We ran r2SCAN+rVV10 on an unsupported 5-cation-layer ZrO2 (111) slab cleaved from the cubic Fm-3m phase (with 1 adsorbed HF per face in a 45 Å² surface unit cell) (remark: not checked against measurements; the film left that phase as it relaxed, and what it became depends on the search) and found that its mean cation–OH bond distance for 2-fold coordinated OH at the surface is 2.31 Å and its ⟨q_Bader⟩ of μ_2-OH at the surface is -0.72 e.